Calculated properties

Within PBEsol, In2PSb (P3m1) is found to have an enthalpy of formation of -0.07 eV/atom.

Within PBE, W₄S₅Se₃ (Cm, no. 8) (Cm atomic arrangement with 45% mixed pairs) (remark: doubtful: it includes the strain energy of another functional's geometry) is found to have an enthalpy of formation of -0.73 eV/atom.

Sn₃GeSe₈ (P2/m, no. 10) was studied in rev-vdW-DF2, where its enthalpy of formation equals -0.27 eV/atom.

Ga₄Te₂SeS (P3m1, no. 156) was studied in PET-MAD-S 1.6 (machine-learned potential) (remark: doubtful: it includes the strain energy of another functional's geometry), where its enthalpy of formation equals -0.54 eV/atom.